First-principles data

Crystal & Theory & Remark & Reaction energy (each species adsorbed separately) [eV] \\
\hline
SiF(CH$_3$)$_3$* → SiF(CH$_3$)$_2$* + CH$_3$* on Ru(0001) & r2SCAN+rVV10//rev-vdW-DF2 & not checked against measurements & -1.04 \\
the reaction cyclo[CH(O)CHCHCHCH]* → cyclo[CCHCH(O)CHCH]* + H* on Mo(321) & RPBE//rev-vdW-DF2 & not checked against measurements & 0.21 \\